DFT results

Compound, Symmetry, System, Theory, Remark, Surface energy per unit area [J/m2]
orthorhombic CoFeTaTiAs2, Pmm2, "(111) surface, spin-restricted", r²SCAN, may be polar, 2.4
orthorhombic Co5Si, Pmmn, (120) surface, r²SCAN, -, 2.2
cubic GaTaZr2, Fm-3m, (110) surface, r²SCAN, -, 1.7
tetragonal AlIn14Sb3As12, I-4, (120) surface, r²SCAN, -, 0.6
orthorhombic NiLuEr, Pnma, "(010) surface, spin-restricted", r²SCAN, -, 1.2
Sr2HfO4, Pbca, (010) surface, r²SCAN, -, 1.1
tetragonal Ga4Pt17Mg3, P422, (001) surface, r²SCAN, -, 1.7
orthorhombic AlMoWTa, Pmmm, (012) surface, r²SCAN, -, 3.0
monoclinic NbKTe2, P21/m, (10-1) surface, r2SCAN+rVV10, -, 0.3
rhombohedral ReTi3Sc4N8, R-3m, (01-12) surface, r²SCAN, -, 1.4
triclinic Al7Ga8Cu15BiAgTe32, P1, (1-10) surface, r²SCAN, -, 0.3
rhombohedral Ga3Li3N4, R3m, (0001) surface, r²SCAN, may be polar, 0.8
trigonal RhPr3Te4, P32, (10-10) surface, r2SCAN+rVV10, perhaps lowered by a distortion, 0.8
rhombohedral Th5Ca2N6Cl2F4, R-3m, (0001) surface, r2SCAN+rVV10, -, 0.1
L10 titanium aluminide, -, (001) surface, r²SCAN, -, 2.3
triclinic Ta2SnTeO10, P1, (100) surface, r²SCAN, may be polar, 1.2
Ge7Si, P-43m, (310) surface, r²SCAN, -, 1.2
orthorhombic PtNb, Pmmn, (110) surface, r²SCAN, -, 2.2
tetragonal GeS2 (germanium disulfide), I-42d, (110) surface, r²SCAN, -, 0.0
monoclinic Al3CaSiN5, P21, (20-1) surface, r²SCAN, -, 1.9
hexagonal Ru3ReLu2, P63/mmc, (21-30) surface, r²SCAN, -, 2.4
NiZnP, F-43m, "(210) surface, no spin", r²SCAN, perhaps lowered by a distortion, 0.9
Zr2NiP2, P63/mmc, "(11-28) surface, no spin", r²SCAN, -, 1.8
orthorhombic LiOH·H2O, Ama2, (011) surface, r2SCAN+rVV10, -, 0.5
tetragonal W5B2S, I4/mcm, (105) surface, r²SCAN, perhaps lowered by a distortion, 1.5
spinel silver molybdate, -, (210) surface, r²SCAN, -, 0.5
rhombohedral BiSb3Te6, R3m, (10-17) surface, r2SCAN+rVV10, -, 0.4
tetragonal Cd8Ag, I4/mmm, (100) surface, r²SCAN, -, 0.5
Sr2IrSbO6, P21/c, (101) surface, r²SCAN, may be polar, 1.2
hexagonal CaAs, P-62m, (10-11) surface, r²SCAN, -, 0.8
monoclinic VTaO4, P2/c, (11-1) surface, r2SCAN+rVV10, -, 1.4
TiPdSi, Pnma, (210) surface, r²SCAN, -, 1.9